{"formula": "Al3BAs3Sb", "sg": "Amm2", "xc": "OFR2", "formation energy [eV/atom]": -0.25}
{"formula": "Ni3Si4", "sg": "C2/m", "xc": "DFT-PBEsol", "formation energy [eV/atom]": -0.49}
{"formula": "ordered Cd0.75Mg0.25S0.5Te0.5", "sg": "R3m", "xc": "DFT-HSE06", "formation energy [eV/atom]": -0.78}
{"formula": "Mo2Gd2O7", "sg": "C2/m", "xc": "DFT-PBEsol", "formation energy [eV/atom]": -2.56}